crystal	system	method	remark	result
Ni replacing Ru at the coincidence heterointerface of RuAl(110) and the N-terminated (111) face of TiN	solute on the most open Ru site, one per 1.64 nm², 13:21 cell match, 11.3° rotation, TiN strain 1.7% and -1.2%	DFT (r2SCAN)	not checked against measurements; an idealized interface, with no sites tried inside the TiN	solute segregation energy, referenced to a substitutional site in bulk RuAl (negative values favour segregation) 0.08 eV
substitutional Co on Al sites at the RuAl(110)/3C-SiC(111) interface (Si-terminated SiC)	1 solute per 1.64 nm², 13:20 surface unit cell match, twist angle 16.1°, SiC strain 0.8% and -1.3%	RPBE	not checked against measurements; an idealized interface, with no sites tried inside the SiC	E_seg at the most stable segregation site, relative to a substitutional site in bulk RuAl (negative if bound) -0.72 eV
Ni substituting for Ru at the coincidence interface of RuAl(110) with O-terminated α-quartz SiO2(0001)	one solute atom per 1.26 nm², matched at 10:6 surface cells, rotated by 0°, SiO2 strained by 1.1% and -1%	RPBE	not checked against measurements; an idealized interface, with no sites tried inside the SiO2; the partner has distorted; the host has moments that may be an artifact; the interface was relaxed in a higher electronic state	E_seg at the most stable segregation site, relative to a substitutional site in bulk RuAl (negative if bound) -0.66 eV